At the rSCAN level, ZrP (R3m, rhombohedral) shows a D(E) averaged from about 0.2 eV below to about 0.2 eV above EF of 0.225 states/eV per atom and a ⟨vF⟩ of 3.567 10⁵ m/s.
According to HSE06, NbO (Pm-3m, cubic) (uniaxial strain ∥ [111]: +0.5%) has a D(E) averaged from about 0.2 eV below to about 0.2 eV above EF of 0.232 states/eV per atom, a strain energy Es of 0.330 meV per atom and a uniaxial stress (+ tensile, − compressive) of 1.777 GPa.
According to r2SCAN+SOC, Pd2MgCu3 (P4/mmm, tetragonal) (in the Pd2AgCu3 lattice) has a D(E) averaged from about 0.2 eV below to about 0.2 eV above EF of 0.323 states/eV per atom.
According to HSE06, Rb2MnI5Br (I4mm, tetragonal) has a D(E) averaged from about 0.2 eV below to about 0.2 eV above EF of 0.154 states/eV per atom, a spin polarisation of the electronic states near the Fermi level of 51.94 % and a maximum spin magnetic moment on a single atom of 3.933 μB.
According to LDA, Sc4SnO2Se (P-6m2, hexagonal) has a D(E) averaged from about 0.2 eV below to about 0.2 eV above EF of 0.385 states/eV per atom.
At the r²SCAN level, Y2PdAg (Fm-3m, cubic) shows a D(E) averaged from about 0.2 eV below to about 0.2 eV above EF of 0.666 states/eV per atom, a ⟨vF⟩ of 5.744 10⁵ m/s, a Voigt–Reuss–Hill shear modulus of 29.30 GPa, a modulus of elasticity (Hill average) of 78.77 GPa, a C11 of 123.0 GPa and a C12 of 64.77 GPa.
At the optB86b-vdW level, NiCu5Sn2 (Amm2, orthorhombic) shows a D(E) averaged from about 0.2 eV below to about 0.2 eV above EF of 0.366 states/eV per atom.
At the PBEsol level, Sr2Pd (I4/mmm, tetragonal) shows a D(E) averaged from about 0.2 eV below to about 0.2 eV above EF of 0.614 states/eV per atom, a ⟨vF⟩ of 3.810 10⁵ m/s, a Voigt–Reuss–Hill shear modulus of 12.76 GPa, a modulus of elasticity (Hill average) of 32.64 GPa, a C11 of 59.52 GPa and a C12 of 9.92 GPa.
According to LDA, Ba2CuO3 (Immm, orthorhombic) (uniaxial strain ∥ [001]: -1%) has a D(E) averaged from about 0.2 eV below to about 0.2 eV above EF of 0.118 states/eV per atom.
At the SOGGA level, Si4GeSn3 (P2, monoclinic) (uniaxial [001] strain of +2.4%, laterally clamped) shows a D(E) averaged from about 0.2 eV below to about 0.2 eV above EF of 0.049 states/eV per atom, a strain energy Es of 4.408 meV per atom and a uniaxial stress (+ tensile, − compressive) of 2.432 GPa.
At the PBEsol level, HfPd (P21/m, monoclinic) (remark: doubtful: it relaxed to a cell whose proportions differ from the given one's by over 8%) shows a D(E) averaged from about 0.2 eV below to about 0.2 eV above EF of 0.668 states/eV per atom, a ⟨vF⟩ of 2.895 10⁵ m/s, an orientationally averaged unscreened plasma frequency of 3.480 eV and a ρ0λ averaged over transport directions of 16.24 10⁻¹⁶ Ω m².
At the PBEsol+D3 level, AuGe2SiP4 (Fmm2, orthorhombic) (remark: doubtful: the cell's symmetry or starting geometry may have kept it from a lower structure) shows a D(E) averaged from about 0.2 eV below to about 0.2 eV above EF of 0.321 states/eV per atom.
According to PBEsol, YPd2Ge2 (I4/mmm) (+1% uniaxial strain along [100]) has a D(E) averaged from about 0.2 eV below to about 0.2 eV above EF of 0.509 states/eV per atom, a strain energy Es of 0.471 meV per atom and a uniaxial stress (+ tensile, − compressive) of 0.980 GPa.
At the rVV10 level, Zr3SSeTe4 (P3m1, trigonal) shows a D(E) averaged from about 0.2 eV below to about 0.2 eV above EF of 0.243 states/eV per atom, a Voigt–Reuss–Hill shear modulus of 18.81 GPa, a modulus of elasticity (Hill average) of 46.93 GPa, a C11 of 79.58 GPa, a C12 of 19.25 GPa and a C13 of 13.57 GPa.
According to PBEsol, La2Mn2O3Te2 (I4/mmm, tetragonal) (in the La2Mn2O3Se2 lattice) has a D(E) averaged from about 0.2 eV below to about 0.2 eV above EF of 0.202 states/eV per atom and a maximum spin magnetic moment on a single atom of 3.492 μB.
At the PBEsol level, MgNiIn (I4mm, tetragonal) (in the MgPtIn lattice) shows a D(E) averaged from about 0.2 eV below to about 0.2 eV above EF of 0.445 states/eV per atom, a ⟨vF⟩ of 6.318 10⁵ m/s, an orientationally averaged unscreened plasma frequency of 5.413 eV, an in-plane Drude plasma frequency of 5.527 eV, a free-carrier plasma energy in the c direction of 5.176 eV and a ρ0λ averaged over transport directions of 11.58 10⁻¹⁶ Ω m².
At the LAK level, Cu3AsTe4 (P-43m, cubic) (at a pressure of 0.5 GPa) shows a D(E) averaged from about 0.2 eV below to about 0.2 eV above EF of 0.447 states/eV per atom.
At the PBEsol level, CaAuLiGe2 (I-4m2, tetragonal) shows a D(E) averaged from about 0.2 eV below to about 0.2 eV above EF of 0.322 states/eV per atom, a Voigt–Reuss–Hill shear modulus of 37.93 GPa, a modulus of elasticity (Hill average) of 96.10 GPa, a C11 of 111.5 GPa, a C12 of 31.61 GPa and a C13 of 51.03 GPa.
At the WC level, BaTeSe2 (P4mm) (remark: doubtful: the k-points may have missed a band edge, or a crossing of bands) shows a D(E) averaged from about 0.2 eV below to about 0.2 eV above EF of 0.035 states/eV per atom.
At the LDA level, Co2AlGe2 (P-3m1, trigonal) (-1% (0001) biaxial strain) shows a D(E) averaged from about 0.2 eV below to about 0.2 eV above EF of 0.355 states/eV per atom, a strain energy Es of 2.336 meV per atom and a mean in-plane normal stress in the tension-positive convention of -2.785 GPa.
According to PBEsol, IrIn6 (P4/mmm, tetragonal) (-3% (001) biaxial strain) has a D(E) averaged from about 0.2 eV below to about 0.2 eV above EF of 0.476 states/eV per atom and a mean in-plane normal stress in the tension-positive convention of -2.205 GPa.
At the WC level, LaPt3 (Pm-3m, cubic) shows a D(E) averaged from about 0.2 eV below to about 0.2 eV above EF of 0.630 states/eV per atom.
According to PBEsol, Zr4GaSnN2 (P-6m2, hexagonal) has a D(E) averaged from about 0.2 eV below to about 0.2 eV above EF of 0.440 states/eV per atom, a Voigt–Reuss–Hill shear modulus of 87.96 GPa, a modulus of elasticity (Hill average) of 222.1 GPa, a C11 of 258.6 GPa, a C12 of 91.70 GPa and a C13 of 111.2 GPa.
At the vdW-DF level, HfRuIr6 (P4/mmm, tetragonal) shows a D(E) averaged from about 0.2 eV below to about 0.2 eV above EF of 0.912 states/eV per atom.
At the HSE06 level, Hf4InGaO2 (P-6m2, hexagonal) shows a D(E) averaged from about 0.2 eV below to about 0.2 eV above EF of 0.414 states/eV per atom.
At the vdW-DF level, Ta2Se (P4/nmm) (+1% biaxial strain in the (001) plane) shows a D(E) averaged from about 0.2 eV below to about 0.2 eV above EF of 0.685 states/eV per atom, a strain energy Es of 3.320 meV per atom and a mean in-plane normal stress in the tension-positive convention of 2.630 GPa.
At the PBEsol level, TiRh2Sn (I4/mmm, tetragonal) shows a D(E) averaged from about 0.2 eV below to about 0.2 eV above EF of 0.578 states/eV per atom, a ⟨vF⟩ of 2.455 10⁵ m/s, a Voigt–Reuss–Hill shear modulus of 79.89 GPa, a modulus of elasticity (Hill average) of 212.3 GPa, a C11 of 270.0 GPa and a C12 of 173.7 GPa.
According to LDA, ScPdNi4 (F-43m) (+1.5% uniaxial strain along [110]) has a D(E) averaged from about 0.2 eV below to about 0.2 eV above EF of 1.187 states/eV per atom, a strain energy Es of 2.134 meV per atom and a uniaxial stress (+ tensile, − compressive) of 3.678 GPa.
At the PBEsol level, NbPdGe (P63/mmc, hexagonal) shows a D(E) averaged from about 0.2 eV below to about 0.2 eV above EF of 0.610 states/eV per atom, a Voigt–Reuss–Hill shear modulus of 65.49 GPa, a modulus of elasticity (Hill average) of 176.6 GPa, a C11 of 308.0 GPa, a C12 of 174.8 GPa and a C13 of 134.7 GPa.
At the r²SCAN level, Nb2Ti3Ir (R-3m) shows a D(E) averaged from about 0.2 eV below to about 0.2 eV above EF of 0.926 states/eV per atom.
According to GAM, Ba4SbP (P4/mmm, tetragonal) (in the Ba4AsP lattice) has a D(E) averaged from about 0.2 eV below to about 0.2 eV above EF of 0.507 states/eV per atom.
At the HSE03 level, YPd (Cmcm, orthorhombic) (uniaxial strain ∥ [010]: -2.4%) shows a D(E) averaged from about 0.2 eV below to about 0.2 eV above EF of 0.570 states/eV per atom, a ⟨vF⟩ of 5.255 10⁵ m/s, a strain energy Es of 3.327 meV per atom and a uniaxial stress (+ tensile, − compressive) of -1.986 GPa.